Formula & System & Method & Remark & Initial-state part of the C 1s shift (relative to C bonded to O and Co in gaseous CCTBA, a mean over 6 such atoms) [eV] \\
\hline
pristine (-111) facet of m-HfO$_2$ & C atom (in C12H10Co2O6; bonded to O, C and 2 Co) of reacted dicobalt hexacarbonyl tert-butylacetylene (rearranged), coverage 0.76 per nm² & r2SCAN ΔSCF on r2SCAN+rVV10 geometries & not checked against measurements; other products may be lower & 0.35 \\